Simulation summary

LAK on r2SCAN geometries predicts that a Ga atom (bonded to 4 O; 3.00 Å from the defect) at an O vacancy holding one H (charge -1; as H on metal; the missing O was bonded to 1 In, 1 Ga and 1 Zn; nearest metals In at 2.0 Å, Zn at 2.0 Å, Ga at 2.0 Å, Ga at 3.0 Å and Zn at 3.7 Å) in InGaZnO₄ (amorphous, low density, 4.75 g/cm³) (remark: such values missed their lab check; a learned potential made the glass; it may ionize in a larger cell; metals trap two of the electrons, and in HSE06 such forms are almost never as stable as charge +1) has a quadrupole coupling C_Q of ⁷¹Ga of -13.7 MHz.